First-principles data

Br2 H1 K1 (P6$_3$/mmc), (11-20) slab, thickness t = 10.2 Å by DFT (PBEsol) => theoretical energy band gap 4.56 eV
Cd2HgZnSe4 (Amm2), neutral Cd vacancy, 32-atom cell, from the pure elements by r2SCAN meta-GGA => formation energy E$_f$ 3.37 eV
Al1 Co2 Sc1 (Pm-3m) by MACE-MPA-0 (machine-learned potential) => Poisson's ratio (Voigt–Reuss–Hill average) 0.290, speed of sound (longitudinal, polycrystalline) 6.583 km s⁻¹, speed of sound (shear waves, polycrystal) 3.578 km s⁻¹, Debye temperature (elastic) 500.1 K
In2 S4 Zn1, Hg replacing In (4-fold site) in a sheet, substituted fraction x = 1/8 by HSE06 hybrid DFT (remark: doubtful) => WF 6.23 eV
Cu5 Mg1 Sc6 (Cmmm), (010) slab, thickness t = 13.8 Å by DFT (PBEsol) => specific surface energy 1.35 J m-2
Al4 Co3 Cu1 (P2/m), (110) slab, thickness t = 4.6 Å by HSE06 hybrid DFT => D(E) averaged from about 0.2 eV below to about 0.2 eV above E$_F$ 0.258 states/eV per atom, spin polarisation in the vicinity of the Fermi level 25.74 %, highest spin moment of any atom 1.631 μB
MgPSe3 (R-3), sheet, 2 layers by rVV10 => electron affinity (EA) 4.13 eV
Al3 Ga2 N2 P3 (P1), Ge replacing Al (site 2 of 3), substituted fraction x = 1/9 by HSE06 hybrid DFT => theoretical largest eigenvalue gap in the neighborhood of the Fermi level 0.350 eV, theoretical highest occupied to lowest unoccupied eigenvalue gap 0.000 eV
Al1 In3 Sb4 (Pm) by r2SCAN meta-GGA => a 7.499 Å, cell length b 4.556 Å, lattice parameter c 7.885 Å
Pb4 S1 Se3 (C2/m), (010) slab, thickness t = 10.7 Å by DFT (PBEsol) => ionisation energy 4.48 eV
Sc2InS (R-3m), (11-20) surface, 3.5 Å film by HISS => WF 3.46 eV
As1 Ca1 Li1 (P4/nmm), neutral Ca-on-Li antisite defect, 24-atom supercell by DFT-LDA (remark: doubtful: the moment doesn't fit the electron count, so bands are partly filled on this k-mesh) => theoretical largest eigenvalue gap in the neighborhood of the Fermi level 1.051 eV, theoretical highest occupied to lowest unoccupied eigenvalue gap 0.000 eV